Computed values

Q: What does HSE06 give for the point defect Bi_{Sn} in A15 Ta3Sn (12.5% Bi)?
A: The density of states within about 0.4 eV of the Fermi level is 0.733 states/eV per atom.

Task: estimate the r2SCAN result for the point defect Fe_{Co} in tricobalt nitride (Co3N) (P6_322, hexagonal) (1 in 18).
Answer: density of states within about 0.4 eV of the Fermi level 0.886 states/eV per atom, spin polarisation near the Fermi level -62.24 %, net spin moment of the cell 23.61 μB and largest spin moment on one atom 2.871 μB

Task: estimate the AM05 result for a neutral H interstitial in TaNb2Mn3 (P4/mmm) (24-atom cell).
Answer: density of states within about 0.4 eV of the Fermi level 0.562 states/eV per atom

Q: What does PBEsol give for the neutral point defect Se_{Te} (site 7 of 7) in Se1 Te7 V3 W1 (R3m, rhombohedral) (36-atom cell)?
A: The density of states within about 0.4 eV of the Fermi level is 0.442 states/eV per atom, the spin polarisation near the Fermi level is -16.38 %, the net spin moment of the cell is 8.26 μB and the largest spin moment on one atom is 1.260 μB.

Q: What does r2SCAN give for the point defect Al_{Ge} in Ba5 Bi1 Ge2 (Fmmm, orthorhombic) (1 in 8)?
A: The density of states within about 0.4 eV of the Fermi level is 0.510 states/eV per atom.

Q: What does PBEsol give for PtIn6 (P4/mmm)?
A: The density of states within about 0.4 eV of the Fermi level is 0.469 states/eV per atom.

Task: estimate the r2SCAN result for the point defect Nb_{Ta} in Cu3Au-type TaIr3 (1 in 8).
Answer: density of states within about 0.4 eV of the Fermi level 0.360 states/eV per atom

Task: estimate the HSE06 result for the neutral point defect Vac_{S} (next to 2 Co, 1 Cu and 1 Ni) in CuCoNiS4 (copper cobalt nickel sulfide) (Imma, orthorhombic) (28-atom cell).
Answer: density of states within about 0.4 eV of the Fermi level 0.153 states/eV per atom

Task: estimate the r2SCAN+rVV10 result for FeW7B4 (iron tungsten boride) (Imma, orthorhombic) (middle pair).
Answer: density of states within about 0.4 eV of the Fermi level 0.462 states/eV per atom, spin polarisation near the Fermi level -9.62 %, net spin moment of the cell 4.599 μB and largest spin moment on one atom 2.469 μB

Task: estimate the PBEsol result for the point defect Zr_{Hf} in HfTiNi2Ge4 (hafnium titanium nickel germanide) (P4mm, tetragonal) (1 in 4).
Answer: density of states within about 0.4 eV of the Fermi level 0.658 states/eV per atom

Task: estimate the PBEsol result for the point defect Mn_{Hf} in intermetallic HfPt3Pd4 (C2/m, monoclinic) (1 in 4) (remark: doubtful: it relaxed to a cell whose proportions differ from the given one's by over 8%).
Answer: density of states within about 0.4 eV of the Fermi level 0.927 states/eV per atom, spin polarisation near the Fermi level 3.85 %, net spin moment of the cell 4.82 μB and largest spin moment on one atom 3.886 μB

Task: estimate the HSE06 result for a neutral Al-on-Pt antisite (8-fold site) in Y2TiPt3Al4 (P-4m2) (30-atom cell).
Answer: density of states within about 0.4 eV of the Fermi level 0.520 states/eV per atom

Q: What does PBEsol give for the neutral point defect Vac_{Ca} (6-fold site) in intermetallic CaPdNi2 (R-3m, rhombohedral) (36-atom cell)?
A: The density of states within about 0.4 eV of the Fermi level is 1.089 states/eV per atom, the spin polarisation near the Fermi level is -24.23 %, the net spin moment of the cell is 6.339 μB and the largest spin moment on one atom is 0.374 μB.

Task: estimate the LDA result for the point defect Sb_{Te} (next to 1 Ag and 3 Ga) in silver gallium ditelluride (AgGaTe2) (R3m, rhombohedral) (1 in 14).
Answer: density of states within about 0.4 eV of the Fermi level 0.225 states/eV per atom

Q: What does OFR2 give for a neutral Mo vacancy (next to 6 Nb and 2 Ta) in TaNb3Mo4 (Pmmm) (32-atom cell)?
A: The density of states within about 0.4 eV of the Fermi level is 0.814 states/eV per atom.

Q: What does PBEsol give for As substituting for S in CoRh2S4 (Fd-3m) (12.5% As)?
A: The density of states within about 0.4 eV of the Fermi level is 0.540 states/eV per atom.